Computed values

According to GGA-PBE, N2VZr [Pmm2, orthorhombic] has a formation energy of -1.08 eV per atom.

When SiC (F-43m) is measured, the formation enthalpy is -62.7 kJ/mol (3C, 298 K). According to MACE-MPA-0 (machine-learned potential), 3C-SiC [F-43m] has a formation energy of -0.28 eV per atom.

According to MACE-MPA-0 (machine-learned potential), AuO2Y [P3m1, trigonal] (remark: doubtful) has a formation energy of -1.80 eV per atom.

At the PET-OMat-S (machine-learned potential) level, C2NbSi [P3m1, trigonal] shows a formation energy of 0.09 eV per atom.

At the r²SCAN+rVV10 level, RuCo3Si8 [C2/m] shows a formation energy of -0.38 eV per atom.

At the revPBE level, Co2GaNb [P4/mmm, tetragonal] (remark: doubtful: it includes the strain energy of another functional's geometry) shows a formation energy of -0.18 eV per atom.

According to r²SCAN+D3(BJ), GeSi2C3 [P3m1] has a formation energy of -0.13 eV per atom.

According to LDA, Al2InN4Sc [P4/mmm, tetragonal] (remark: doubtful: it includes the strain energy of another functional's geometry) has a formation energy of -1.19 eV per atom.

At the rev-vdW-DF2 level, MoSSe [P-6m2, hexagonal] shows a formation energy of -0.86 eV per atom.

According to GGA-PBEsol, CuMnS7V2 [C2, monoclinic] has a formation energy of -0.48 eV per atom.

At the SevenNet-0 (machine-learned potential) level, Al2Au3Cu2Pd2 [P3m1, trigonal] shows a formation energy of -0.36 eV per atom.

At the GGA-PBEsol level, BiFSn [P-6m2, hexagonal] shows a formation energy of -0.78 eV per atom.

At the GGA-PBEsol level, InN2Sc [Fd-3m, cubic] shows a formation energy of -0.91 eV per atom.

At the GGA-PBEsol level, Co2KO6Y [P4/mmm, tetragonal] shows a formation energy of -1.68 eV per atom.

At the GGA-PBE level, C2MoSi [P6_3mc, hexagonal] shows a formation energy of 0.25 eV per atom.

At the r²SCAN level, MnFe2Pt3Ni6 [Pmm2] (remark: doubtful: it includes the strain energy of another functional's geometry) shows a formation energy of -0.27 eV per atom.

In the lab, ZrO2 (baddeleyite, P21/c) shows a formation enthalpy of -1100.6 kJ/mol. According to GGA-PBEsol, cubic zirconium dioxide has a formation energy of -3.51 eV per atom.

According to PBE+D3(BJ), AuGaSSe [R3m, rhombohedral] has a formation energy of -0.28 eV per atom.

At the r²SCAN+rVV10 level, Hf4Se3S5 [Cm] shows a formation energy of -1.75 eV per atom.

At the LAK level, BaO7Ti2Zr [Imma, orthorhombic] (remark: doubtful: it includes the strain energy of another functional's geometry) shows a formation energy of -3.37 eV per atom.

According to PET-OMat-S (machine-learned potential), Os4GeSi3 [R3] has a formation energy of -0.23 eV per atom.

At the GGA-PBE level, AlGa2LuO6 [Cm, monoclinic] shows a formation energy of -2.52 eV per atom.

According to GGA-PBEsol, GaInN2 [I-42d, tetragonal] (remark: doubtful: it includes the strain energy of another functional's geometry) has a formation energy of -0.44 eV per atom.

At the GGA-PBE level, HgZnGaP2 [P2/m] shows a formation energy of 0.11 eV per atom.